Calculated properties

SevenNet-l3i5 (machine-learned potential) run on MnP-type GeNi, +1.12% shear strain between [001] and [010] finished: strain-induced change in total energy = 0.241 meV atom⁻¹, shear stress τ = 0.503 GPa
PBE+D3 run on BiSbSeTe2 in C2/m, +1.5% biaxial strain in the (100) plane finished: strain-induced change in total energy = 3.417 meV atom⁻¹, average in-plane stress (tensile positive) = 1.076 GPa
MACE-MPA-0 (machine-learned potential) run on TaNb2VO10 in P-4, -3.6% biaxial strain in the (001) plane, other dimensions held (remark: doubtful) finished: strain-induced change in total energy = 13.18 meV atom⁻¹, average in-plane stress (tensile positive) = -3.715 GPa
rigid-ion Morse (force field) run on ordered BaZr0.5Ti0.5O3 in Fm-3m, +3% uniaxial strain along [001], other dimensions held finished: strain-induced change in total energy = 8.933 meV atom⁻¹, longitudinal stress in uniaxial tension (+) or compression (−) = 6.522 GPa
MACE-MPA-0 (machine-learned potential) run on MgCd3SSe3 in R3m, +3.6% shear strain between [1-100] and [11-20] finished: strain-induced change in total energy = 1.954 meV atom⁻¹, shear stress τ = 0.613 GPa
PBE run on delta-AlH3O3, -2% biaxial strain in the (001) plane finished: strain-induced change in total energy = 4.986 meV atom⁻¹, average in-plane stress (tensile positive) = -5.378 GPa
MEAM (force field) run on hcp Ir in P63/mmc, -3% biaxial strain in the (0001) plane, other dimensions held finished: strain-induced change in total energy = 83.88 meV atom⁻¹, average in-plane stress (tensile positive) = -34.59 GPa
PET-OMat-S (machine-learned potential) run on defect chalcopyrite Ga2Se4Zn, +2% biaxial strain in the (001) plane, other dimensions held finished: strain-induced change in total energy = 4.801 meV atom⁻¹, average in-plane stress (tensile positive) = 1.463 GPa
PET-OMat-S (machine-learned potential) run on N5Sc4Y in I4/mmm, -1% uniaxial strain along [001] finished: strain-induced change in total energy = 1.315 meV atom⁻¹, longitudinal stress in uniaxial tension (+) or compression (−) = -3.456 GPa
PET-MAD-S 1.6 (machine-learned potential) run on B4N3P in Pmm2, +2.4% uniaxial strain along [010] finished: strain-induced change in total energy = 7.483 meV atom⁻¹, longitudinal stress in uniaxial tension (+) or compression (−) = 13.49 GPa
PW91 run on BrCl2Na3 in P-6m2, -1.5% biaxial strain in the (0001) plane finished: strain-induced change in total energy = 1.866 meV atom⁻¹, average in-plane stress (tensile positive) = -0.831 GPa
GFN1-xTB (tight binding) run on GaIn5N6 in Cm, +0.8% uniaxial strain along [001] finished: strain-induced change in total energy = 0.244 meV atom⁻¹, longitudinal stress in uniaxial tension (+) or compression (−) = 0.601 GPa